Simulation summary

crystal; space group; case; functional; cell volume per atom [Å^3/atom]
MgGeO2; P4mm, tetragonal; under 1.5 GPa; rev-vdW-DF2; 14.4